HSE06 hybrid DFT gives Ag3AsS4 (space group Pmn21) (remark: doubtful) a computed maximum gap around the Fermi energy of 1.651 eV. r2SCAN+SOC predicts that cubic IrBiS (space group P213, no. 198) has a computed maximum gap around the Fermi energy of 0.765 eV and a computed HOMO-LUMO energy gap ΔEHL of 0.765 eV. DD-r2SCANH predicts that tetragonal Rb3AuBr2 (space group I4/mmm, no. 139) has a computed maximum gap around the Fermi energy of 4.949 eV and a computed HOMO-LUMO energy gap ΔEHL of 4.949 eV. r2SCAN meta-GGA predicts that the point defect N_Se (site 4 of 5) in a sheet of Pt4S3Se5 (6.67% N) has a computed maximum gap around the Fermi energy of 0.955 eV and a computed HOMO-LUMO energy gap ΔEHL of 0.000 eV. DD-RSH-CAM gives the point defect Va_Si⁰ in orthorhombic GeSi4O10 (space group F222, no. 22) (30-atom cell) a computed maximum gap around the Fermi energy of 10.31 eV and a computed HOMO-LUMO energy gap ΔEHL of 10.31 eV. DD-r2SCANH predicts that orthorhombic Ag2O3 (silver(III) oxide) (space group Fdd2, no. 43) has a computed maximum gap around the Fermi energy of 1.395 eV and a computed HOMO-LUMO energy gap ΔEHL of 1.395 eV. HSE06 hybrid DFT gives the point defect Ra_K (site 2 of 2) in rhombohedral K2NaSbCl6 (space group R3, no. 146) (1 in 8) a computed maximum gap around the Fermi energy of 3.502 eV, a computed HOMO-LUMO energy gap ΔEHL of 0.022 eV, a total magnetic moment per cell of 1 μB and a maximum spin magnetic moment on a single atom of 0.188 μB. In experiments on WTe2 (1T'), the band gap is 0.06 eV (monolayer, film, epitaxial, approximate, spin-orbit gap, STS and ARPES). LC-ωPBE gives 2H-tungsten ditelluride (space group P63/mmc, no. 194) a computed maximum gap around the Fermi energy of 4.979 eV and a computed HOMO-LUMO energy gap ΔEHL of 4.979 eV. As measured, Cu2ZnSnSe4 (I-4) has a band gap of 1.0 eV (direct). B3LYP predicts that kesterite-type CZTSe has a computed maximum gap around the Fermi energy of 1.189 eV and a computed HOMO-LUMO energy gap ΔEHL of 1.189 eV. Experiment gives HfO2 (phase not stated) a band gap of 6.0 eV (gate dielectric). MN15-L predicts that the point defect Sn_Hf in o-hafnia (space group Pca21, no. 29) (1 in 8) has a computed maximum gap around the Fermi energy of 4.970 eV and a computed HOMO-LUMO energy gap ΔEHL of 4.970 eV. r2SCAN+D3(BJ) gives rhombohedral In7P3As4 (space group R3m, no. 160) a computed maximum gap around the Fermi energy of 0.401 eV and a computed HOMO-LUMO energy gap ΔEHL of 0.401 eV. DFT-LDA gives a neutral Li interstitial in SrZrGeO5 (space group C2/c) (32-atom cell) a computed maximum gap around the Fermi energy of 3.634 eV and a computed HOMO-LUMO energy gap ΔEHL of 0.000 eV. HSE06 hybrid DFT gives the point defect Ge_P in orthorhombic NaScP2S6 (space group Fdd2, no. 43) (25% Ge) (remark: doubtful: a missing or small moment may come from starting with too little spin, or none) a computed maximum gap around the Fermi energy of 3.107 eV, a computed HOMO-LUMO energy gap ΔEHL of 0.000 eV, a total magnetic moment per cell of 0.000 μB and a maximum spin magnetic moment on a single atom of 0.000 μB. DFT (PBEsol) gives the point defect S_O (4-fold site) in rhombohedral TiTa3O6 (space group R-3, no. 148) (1 in 24) a computed maximum gap around the Fermi energy of 0.439 eV and a computed HOMO-LUMO energy gap ΔEHL of 0.439 eV. HSE06 hybrid DFT gives orthorhombic BeZnTe2 (space group Pmn21, no. 31) a computed maximum gap around the Fermi energy of 2.622 eV and a computed HOMO-LUMO energy gap ΔEHL of 2.622 eV. AM05 gives the point defect Br_Te (next to 4 Cd) in tetragonal Cd2Zn2SeTe3 (space group P-4m2, no. 115) (1 in 12) a computed maximum gap around the Fermi energy of 0.550 eV and a computed HOMO-LUMO energy gap ΔEHL of 0.000 eV. GW (G0W0 from r2SCAN) gives the point defect I_Cl (site 2 of 3) in orthorhombic Cs5Nb2S4Cl9 (space group Immm, no. 71) (1 in 18) a computed maximum gap around the Fermi energy of 3.677 eV and a computed HOMO-LUMO energy gap ΔEHL of 3.677 eV. GW (G0W0 from r2SCAN) predicts that the point defect Pb_Na in trigonal NaBaGaF6 (space group P312, no. 149) (1 in 6) has a computed maximum gap around the Fermi energy of 4.559 eV and a computed HOMO-LUMO energy gap ΔEHL of 3.573 eV. DFT (PBEsol) gives orthorhombic Ca4NBiSe (space group Cmcm, no. 63) a computed maximum gap around the Fermi energy of 0.696 eV and a computed HOMO-LUMO energy gap ΔEHL of 0.696 eV. vdW-DF3-opt2 predicts that rhombohedral HgGeF6 (space group R-3, no. 148) has a computed maximum gap around the Fermi energy of 2.583 eV and a computed HOMO-LUMO energy gap ΔEHL of 2.583 eV. HSE06 hybrid DFT predicts that brownmillerite Sr2In2O5 (space group Ima2) has a computed maximum gap around the Fermi energy of 2.293 eV and a computed HOMO-LUMO energy gap ΔEHL of 2.293 eV. PBE0 gives orthorhombic Hf8AgAu7In8 (space group Fmm2, no. 42) (close pair) a computed maximum gap around the Fermi energy of 1.144 eV and a computed HOMO-LUMO energy gap ΔEHL of 1.144 eV. DD-r2SCANH predicts that a neutral P-on-As antisite in Al3PAsSb (space group C222) (72-atom cell) has a computed maximum gap around the Fermi energy of 1.792 eV and a computed HOMO-LUMO energy gap ΔEHL of 1.792 eV. DFT-LDA gives cubic Ba2AlNbO6 (barium aluminum niobate) (space group Fm-3m, no. 225) a computed maximum gap around the Fermi energy of 2.928 eV and a computed HOMO-LUMO energy gap ΔEHL of 2.928 eV. HSE06 hybrid DFT gives orthorhombic TaVO5 (space group Pnma, no. 62) a computed maximum gap around the Fermi energy of 3.488 eV and a computed HOMO-LUMO energy gap ΔEHL of 3.488 eV. r2SCAN+rVV10 gives the point defect Br_Se in monoclinic SrSe2 (space group C2/c, no. 15) (1 in 16) a computed maximum gap around the Fermi energy of 0.626 eV and a computed HOMO-LUMO energy gap ΔEHL of 0.000 eV. AK13 predicts that MgHfO3 (space group R-3) has a computed maximum gap around the Fermi energy of 5.961 eV and a computed HOMO-LUMO energy gap ΔEHL of 5.961 eV. When undoped SiC (phase not stated) is measured, the band gap is 2.3 eV (298 K, one of two polymorphs). DD-r2SCANH predicts that the point defect Si_C⁰ (next to 2 C) in orthorhombic SiC (silicon carbide) (space group Amm2, no. 38) (48-atom cell) has a computed maximum gap around the Fermi energy of 1.138 eV and a computed HOMO-LUMO energy gap ΔEHL of 1.138 eV. MS2 gives the point defect N_C (site 3 of 3) in rhombohedral Si3C (space group R3, no. 146) (1 in 12) (remark: doubtful: a missing or small moment may come from starting with too little spin, or none) a computed maximum gap around the Fermi energy of 0.489 eV and a computed HOMO-LUMO energy gap ΔEHL of 0.000 eV. HSE06 hybrid DFT gives SiN2 (space group Pa-3) a computed maximum gap around the Fermi energy of 6.759 eV and a computed HOMO-LUMO energy gap ΔEHL of 6.759 eV. MN15 gives the point defect S_O (4-fold site) in monoclinic Ba2LaTaO6 (space group C2/m, no. 12) (16.7% S) a computed maximum gap around the Fermi energy of 5.405 eV and a computed HOMO-LUMO energy gap ΔEHL of 5.405 eV. r2SCANh predicts that the point defect Va_O⁰ (3-fold site) in orthorhombic Li2SO4 (lithium sulfate) (space group Cmcm, no. 63) (42-atom cell) has a computed maximum gap around the Fermi energy of 7.302 eV and a computed HOMO-LUMO energy gap ΔEHL of 7.302 eV.